{"compound": "trigonal In2NP (11-20) surface", "space_group": "P3m1", "system": "7.6 Å thick film", "method": "DFT-LDA", "remark": "doubtful: it includes the strain energy of another functional's geometry", "specific surface energy [J m⁻²]": 0.6}
{"compound": "orthorhombic ordered ScTa0.5Nb0.5N2O", "space_group": "Amm2", "method": "MACE-MPA-0+D3(BJ) (machine-learned potential)", "atomic volume [Å3/atom]": 16}
{"compound": "tetragonal NbAlO4", "space_group": "I-4m2", "method": "r2SCAN meta-GGA", "calculated band gap [eV]": 2.1}
{"compound": "InCr3O4Cl4", "space_group": "Pmm2", "system": "sheet, 1 layer", "method": "LDA+U", "calculated band gap [eV]": 1.4}
{"compound": "trigonal Al2BAs3", "space_group": "P3m1", "method": "PET-OMat-S (machine-learned potential)", "atomic volume [Å3/atom]": 20}
{"compound": "monoclinic ordered Al0.6In0.2Ga0.2As", "space_group": "Pm", "method": "DFT (PBEsol)", "calculated band gap [eV]": 0.8}
{"compound": "alpha-NaS", "space_group": "P-62m", "system": "Br substituting for S (site 2 of 2), 16.7% Br", "method": "r2SCAN meta-GGA", "remark": "doubtful", "net spin magnetization integrated over the cell [μB]": 0.200, "largest single-site spin moment (m_max) [μB]": 0.097}
{"compound": "rhombohedral ordered Ge1.5Si1.5N4", "space_group": "R3", "system": "point defect O_{N} (next to 3 Ge), 1 out of 16", "method": "DFT (PBEsol)", "remark": "doubtful", "net spin magnetization integrated over the cell [μB]": 0.394, "largest single-site spin moment (m_max) [μB]": 0.037}
{"compound": "CuAu-ordered GaSb0.5As0.5", "space_group": "P-4m2", "system": "point defect In_{Ga}, 1 out of 16", "method": "MACE-MPA-0 (machine-learned potential)", "energy of substitution [eV]": 0.2}
{"compound": "orthorhombic GeSc2SeTe3 (100) surface", "space_group": "Imm2", "system": "8.7 Å thick film", "method": "DFT (PBE)", "avg. NN distance r_NN [Å]": 2.708, "film thickness measured between the outermost atomic centers [Å]": 6.678, "smallest interatomic separation [Å]": 2.516}
{"compound": "monoclinic AgSc2NaO4 (010) surface", "space_group": "C2/m", "system": "4.8 Å thick film", "method": "DFT-LDA", "remark": "doubtful: it includes the strain energy of another functional's geometry", "specific surface energy [J m⁻²]": 1.6}
{"compound": "orthorhombic CoTe2", "system": "point defect Cu_{Co}, 1 out of 8", "method": "DFT (PBE)", "remark": "doubtful", "net spin magnetization integrated over the cell [μB]": 0.001}